Calculated properties

formula, space group, system, theory, remark, result, lab value
BaMg₂PbSb, "Pmm2, #25", -, vdW-DF-C09, doubtful: it includes the strain energy of another functional's geometry, formation energy -0.56 eV per atom, -
ordered InP₀.₂As₀.₈, "Cm, #8", -, hybrid DFT (HSE06), -, computed widest gap near the Fermi level 0.580 eV; computed gap between filled and empty levels 0.580 eV, -
Ti3Se4, P63/m, -, LAK, -, density of states within about 0.4 eV of the Fermi level 0.594 states/eV per atom, -
Mg₂S₃Se₃SnZn₃(101̄0) surface, "P31m, #157", film 18.1 angstroms in thickness, PET-OMAD-S (machine-learned potential), -, surface energy 0.26 J/m², -
bcc elemental iron(001) surface, -, film 8.5 angstroms in thickness, DFT-PBE, -, surface energy 2.53 J/m², Fe (Im-3m): mean surface energy 2 J/m² (rounded value)
zinc-blende Si₀.₅Ge₀.₅, -, -, rSCAN, -, computed band gap 0.78 eV, "Si0.5Ge0.5 (alloy, amorphous): optical gap 1.43 eV (film, hydrogenated a-Si,Ge:H, about 50 at.% Ge, magnetron sputtered, Tauc plot)"
CaF₂HfO₂(112̄0) surface, "R3m, #160", film 7.4 angstroms in thickness, DFT-PBE, -, surface energy 0.67 J/m², -
Br₁₂LiNaNb₂, "Pc, #7", "free-standing 2D crystal, number of layers: 1", DFT (LDA), -, electron affinity 5.38 eV, -